Simulation summary

| formula | space group | method | calculated energy gap including spin-orbit interaction [eV] |
|---|---|---|---|
| TaNb2Si2 | P4/mbm | r2SCAN | 0.00 |
| Li4RhPdTl2 | P-4m2 | r2SCAN | 0.00 |
| CdZn3Al8S16 | R3m | HSE06 | 3.41 |
| Sr2Ir2AlSi | P4mm | r2SCAN | 0.00 |